DFT results

Within GGA-PBEsol, AlGa2SbO7 [Cm] is found to have an energy of formation of -1.85 eV per atom.
Within r²SCAN, Hf2O [P4_2/mnm] is found to have an energy of formation of -1.79 eV per atom.
Within r²SCAN+SOC, Y6ZnAg [I4/mmm] is found to have an energy of formation of -0.15 eV per atom.
Mg2Hg3Te5 [I-4m2] was studied in DFT-LDA (remark: doubtful: it includes the strain energy of another functional's geometry), where its energy of formation equals -0.37 eV per atom.